Simulation summary

Sn3Ge4C in P3m1, trigonal, Va(Sn)^× (site 1 of 3), 32-atom supercell, referenced to the pure elements / optB88-vdW (remark: doubtful: it includes the strain energy of another functional's geometry) / formation enthalpy: 0.26 eV
Ca2PbI6 in P-31m, trigonal, H(i)^×, 27-atom supercell, referenced to the pure elements / HSE06+D3(BJ) (remark: doubtful: it includes the strain energy of another functional's geometry) / formation enthalpy: 2.17 eV
Zr3Ir2RhAl3 in P31m, trigonal, Al(Zr)^×, 27-atom supercell, referenced to the pure elements / PET-OMAD-S (machine-learned potential) / formation enthalpy: 1.01 eV
Mg5ZnIn2 in C2/m, monoclinic, Va(In)^×, 32-atom supercell, referenced to the pure elements / LDA (remark: doubtful: it includes the strain energy of another functional's geometry) / formation enthalpy: 1.06 eV